Simulation summary

amorphous InGaZnO4, O atom (bonded to 2 In and 1 Ga; 2.60 Å from the defect) at an O vacancy holding one H (charge -1; as H on metal; the missing O was bonded to 3 In and 1 Zn; nearest metals In at 2.1 Å, Zn at 2.3 Å, In at 2.5 Å, In at 2.8 Å and Ga at 3.0 Å); r2SCAN (remark: not checked against measurements; a learned potential made the glass; it may ionize in a larger cell; metals trap two of the electrons, and in HSE06 such forms are almost never as stable as charge +1; includes a lasting rearrangement of the glass; without the cell's charged background, about 0.2 eV higher per unit of positive charge; with the core hole its sign may differ); initial-state contribution to the O 1s binding energy shift from the average over O atoms in the defect-free film: -0.13 eV; ΔEB(O 1s, initial state) with respect to the same site in the defect-free cell: 0.27 eV